HfZrO$_4$ (space group Pc, #7), oxygen–zirconium divacancy ($\mathrm{V_{O}}$–$\mathrm{V_{Zr}}$), O site, CN = 1 Hf + 2 Zr, ⟨d⟩ = 2.11 Å, M = 1 μB (q = -1) and 0 μB (q = -2) by HSE06 hybrid DFT (remark: one charge is never the lowest (negative U); the carrier changes its orbital on the way; the host also self-traps holes; such barriers missed their lab check, and real ones can be far lower) => Marcus hole-capture barrier, q = -2 0.00 eV